Calculated properties

- BaSnO3 (space group C2/c), (10-1) surface: band alignment (HSE06, as a correction to r2SCAN) (remark: about 0.6 eV more on a face of like energy) minimum carrier injection barrier from GaN at the lowest-energy surface in HSE06 -0.46 eV